Calculated properties

| crystal | case | functional | remark | result |
|---|---|---|---|---|
| O vacancy near the interface of amorphous Al2O3 on cubic bixbyite In2O3(001) | 1.9 Å into the amorphous Al2O3 from interface 2, at a site bonded to 3 Al | HISS | one site in one model; a lower structure may be missing; the same calculation in HSE06 missed its lab check | U_eff (q = +1) -1.25 eV |
| H abstraction from HCOOH* by Me-amd* yielding HCOO* and HMe-amd* on the (0001) surface of ruthenium | HMe-amd: N,N'-dimethylacetamidine, Me-amd: N,N'-dimethylacetamidinate | rev-vdW-DF2 | not checked against measurements | ΔE_r (each adsorbed species calculated separately) -0.72 eV |
| Ruddlesden-Popper-type Ba2TiO4 | (001) film at +2% biaxial strain, space group Cmcm, the ideal Ruddlesden-Popper cell's axes a ≤ b, single domain at 0 K and fixed strain | DFT (PBEsol) | the same calculation in r2SCAN+rVV10 missed its lab check | lowest principal static dielectric constant 19.2; middle eigenvalue of ε_static 30.9; static dielectric constant κ along the highest-permittivity principal axis 52.5 |
| glassy InGaZnO4 | O atom (bonded to 2 In and 1 Ga at 1.83 to 2.25 Å), defect-free, quenched sample 3 | r²SCAN with semicore states | such values missed their lab check; a learned potential made the glass | nuclear quadrupole coupling constant C_Q of ¹⁷O 3.35 MHz |